First-principles data

Q: What does PBE give for Mn3GaN [Pm-3m] (+5.4% shear strain between [110] and [001])?
A: The mean nearest-neighbour distance is 2.033 angstrom, the shortest bond length from Mn to its first coordination sphere is 1.887 angstrom and the longest Mn–X distance (X = first-shell neighbor) is 1.887 angstrom.

Q: What does PBEsol give for GeSb2O6 [R3, #146] (in the unit cell of SnSb2O6)?
A: The mean nearest-neighbour distance is 2.015 angstrom and the mean bond length between the Ge site and its 6 nearest neighbours is 1.980 angstrom.

Q: What does PBE give for GaAl2AsSb2 [P3m1, #156] (+2% biaxial (11-20) strain at constant perpendicular cell length)?
A: The mean nearest-neighbour distance is 2.616 angstrom, the shortest bond length from Ga to its first coordination sphere is 2.678 angstrom and the longest Ga–X distance (X = first-shell neighbor) is 2.725 angstrom.

Task: estimate the PBE result for MgGeO3 [R-3] (on the lattice of MgSnO3).
Answer: mean nearest-neighbour distance 2.021 angstrom and mean bond length between the Ge site and its 6 nearest neighbours 2.009 angstrom

Task: estimate the PBEsol result for TiWRu2 [P4/mmm] (on the lattice of TiNbRu2).
Answer: mean nearest-neighbour distance 2.650 angstrom and mean bond length between the W site and its 14 nearest neighbours 2.885 angstrom

Task: estimate the PBE result for Y2ScAlO6 [P4/mmm, #123] (in the unit cell of Bi2ScAlO6).
Answer: mean nearest-neighbour distance 2.080 angstrom and mean bond length between the Y site and its 12 nearest neighbours 2.788 angstrom

Task: estimate the PBE result for a sheet of BeSiCS.
Answer: mean nearest-neighbour distance 1.900 angstrom, thickness t measured between outermost atomic centres 3.154 angstrom, length of lattice vector a 3.237 angstrom and mean bond length between the S site and its 3 nearest neighbours 2.272 angstrom

Q: What does PBE give for GaAl2N3 [P3m1, #156] (+3% biaxial (0001) strain at constant perpendicular cell length)?
A: The mean nearest-neighbour distance is 1.938 angstrom, the shortest bond length from Al to its first coordination sphere is 1.913 angstrom and the longest Al–X distance (X = first-shell neighbor) is 1.967 angstrom.

Q: What does PBEsol give for SrRuO3 [Pnma] (+3% shear strain between [010] and [001])?
A: The mean nearest-neighbour distance is 2.080 angstrom, the shortest bond length from Ru to its first coordination sphere is 1.982 angstrom and the longest Ru–X distance (X = first-shell neighbor) is 1.988 angstrom.

Task: estimate the PBE+D3(BJ) result for CdI2-type hafnium diselenide (+4.5% [11-20]/[0001] shear strain).
Answer: mean nearest-neighbour distance 2.662 angstrom, shortest bond length from Se to its first coordination sphere 2.662 angstrom and longest Se–X distance (X = first-shell neighbor) 2.668 angstrom

Q: What does PBEsol give for MnCo [Pm-3m, #221] (+3% biaxial (111) strain at constant perpendicular cell length)?
A: The mean nearest-neighbour distance is 2.433 angstrom, the shortest bond length from Mn to its first coordination sphere is 2.433 angstrom and the longest Mn–X distance (X = first-shell neighbor) is 2.498 angstrom.

Q: What does r2SCAN give for RuPdNi2Ge4 [Pm, #6] (+1.5% biaxial (001) strain at constant perpendicular cell length)?
A: The mean nearest-neighbour distance is 2.423 angstrom, the shortest bond length from Ge to its first coordination sphere is 2.382 angstrom and the longest Ge–X distance (X = first-shell neighbor) is 2.930 angstrom.